Calculated properties

When a neutral Sb-on-Au antisite in La2AuSb4 [P-4m2] (28-atom cell) is calculated with rSCAN, the DOS within ~0.4 eV of E_F is 0.375 states/eV per atom.
We ran r²SCAN on LiFeCl4 [I-4, no. 82] and found that its E_form is -1.4 eV per atom.
We ran r²SCAN on HfTa2C2 [Immm, no. 71] and found that its lattice parameter a is 3.212 angstrom, its b is 4.336 angstrom and its cell parameter along the c axis is 9.825 angstrom.
We ran LDA on a neutral Zn vacancy in Sr4Zn [Pm-3m] (35-atom cell) and found that its DOS within ~0.4 eV of E_F is 1.073 states/eV per atom.
When a neutral Rh interstitial in Sr2LaRh [Cm, no. 8] (36-atom supercell, elemental reference states) is calculated with HSE06 (remark: doubtful: it includes the strain energy of another functional's geometry), the ΔE_f is -1.4 eV.
When BaGa2Ge2(100) surface [Cmcm, no. 63] (thickness t = 8.8 Å) is calculated with HSEsol, the calculated band gap E_g is 0.0 eV.
We ran r²SCAN on a neutral Os vacancy defect in Ba6Os2N6O [R-3, no. 148] (30-site supercell) and found that its maximum atom-resolved spin moment is 0.423 Bohr magnetons.
We ran PBEsol on Sr4TaNb3O14 [Amm2] and found that its calculated band gap E_g is 2.5 eV.
When MoAl4(100) surface [I4/m, no. 87] (thickness t = 6.5 Å) is calculated with PBEsol, the DOS within ~0.2 eV of E_F is 0.554 states/eV per atom.
We ran r²SCAN on La2GaTe(001) surface [Cmcm, no. 63] (thickness t = 8.7 Å) and found that its work function φ is 2.8 eV.
We ran r²SCAN on V substituting for Au in L10 AuCu [P4/mmm] (1 in 16) and found that its DOS within ~0.4 eV of E_F is 0.330 states/eV per atom, its spin polarisation near the Fermi level is 12.89 %, its total spin magnetic moment of the cell is 3.418 Bohr magnetons and its maximum atom-resolved spin moment is 2.412 Bohr magnetons.
We ran HISS on NbCo2Al3 [P4/mmm, no. 123] and found that its DOS within ~0.4 eV of E_F is 0.281 states/eV per atom.
We ran optB88-vdW on Zr substituting for Nb in NbMoAl6 [C2/m] (1 in 4) and found that its DOS within ~0.4 eV of E_F is 0.277 states/eV per atom, its spin polarisation near the Fermi level is 16.00 %, its total spin magnetic moment of the cell is 1.754 Bohr magnetons and its maximum atom-resolved spin moment is 0.375 Bohr magnetons.
When PbSnSTe(010) surface [Cm, no. 8] (thickness t = 4.3 Å) is calculated with LDA (remark: doubtful: it includes the strain energy of another functional's geometry), the surface energy γ is 0.4 J/m2.
We ran r²SCAN+D3(BJ) on Sc2S3(010) surface [C2/c, no. 15] (thickness t = 16.3 Å) and found that its surface energy γ is 0.7 J/m2.
We ran HSE06+D3(BJ) on TiSe5 [Cmcm] (remark: doubtful: the k-points may have missed a band edge, or a crossing of bands) and found that its calculated occupied-unoccupied gap is 0.075 eV.
We ran r²SCAN on NiSi(110) surface [Pmmn, no. 59] (thickness t = 8.8 Å) and found that its work function φ is 4.8 eV. Experiment gives NiSi (Pnma) a work function of 4.82 eV.
When a sheet of NaTaOCl4 [C2/m] (2 layers) is calculated with HSE06+D3 (remark: doubtful: the cells may differ in a second way, such as a distortion that only some of them made, so their differences needn't come from the stated change), the calculated band gap E_g is 4.4 eV.
We ran rVV10 on Hf-site vanadium in HfAt4 [P-1, no. 2] (1 in every 6 substituted) and found that its substitution energy E_sub is 2.3 eV.
We ran BEEF-vdW on CaRh2GaSi [I4mm] and found that its DOS within ~0.4 eV of E_F is 0.414 states/eV per atom.
We ran AM05 on BaMg2Au(11-20) surface [R3m, no. 160] (thickness t = 4.8 Å) and found that its work function φ is 1.7 eV.
When the (010) surface of RbBr2Cl [Cm] (10.2 Å film) is calculated with LDA, the E_vac − E_CBM is 4.6 eV.
We ran MACE-MPA-0 (machine-learned potential) on the (110) surface of CrZn4 [I4/m] (4.2 Å film) and found that its surface energy γ is 0.9 J/m2.
When Si-site Sb (site 1 of 2) in Ti2Si3 [Fmmm, no. 69] (1 in every 18 substituted) is calculated with r²SCAN, the doped-site bond distance d_avg, averaged over the 10 nearest neighbours is 2.975 angstrom and the relative variation of the volume per atom is 2.069 %.
When Pb substituting for Ge (site 2 of 2) in SrCaRh2Ge2 [P4mm] (12.5% Pb) is calculated with r²SCAN+rVV10, the DOS within ~0.4 eV of E_F is 0.572 states/eV per atom.
We ran PBEsol on FeBiO4(110) surface [I41md, no. 109] (thickness t = 4.8 Å) and found that its magnetization M is 0.5 μB per atom.
When Sn3S4Se2 [R3, no. 146] is calculated with rVV10, the electron effective mass m* is 0.33 m_0.
When a neutral C interstitial defect in SiO2 [P1, no. 1] (O-rich environment, 24 atoms per supercell) is calculated with WC (remark: doubtful: it includes the strain energy of another functional's geometry), the ΔE_f is 4.1 eV.
We ran PBEsol on TaMn4Zn [F-43m, no. 216] and found that its DOS within ~0.4 eV of E_F is 1.228 states/eV per atom and its spin polarisation near the Fermi level is 16.24 %.
We ran HSE06+D3 on a 2D sheet of TiSn2S6 [P-31m, no. 162] (number of layers: 2) and found that its calculated minimum direct band gap is 1.545 eV.
When K substituting for Sr in SrZnF5 [C2/c] (1 in 4) is calculated with r²SCAN+D4+SOC (remark: doubtful: the average over energy may be far from the value at the Fermi level itself, and can even change the other way), the DOS within ~0.4 eV of E_F is 0.698 states/eV per atom.
We ran PBEsol on HfZrW4 [F-43m, no. 216] and found that its E_form is -0.1 eV per atom.